Calculated properties

formula	symmetry	functional	result	lab value
NaHS	R3m	r2SCAN	density 1.83 g/cm³; cohesive energy 2.93 eV/atom	NaHS (R-3m): density = 1.79 g/cm³ (given as specific gravity)
AlFeY2O6	P2_1/c	r2SCAN+U	density 5.50 g/cm³	-
NaFePd2O6	P21/m	r2SCAN+U	density 4.96 g/cm³	-
A15 SnZr3	Pm-3n	PBEsol	density 7.56 g/cm³; states at Fermi level 1.54 per eV per atom	-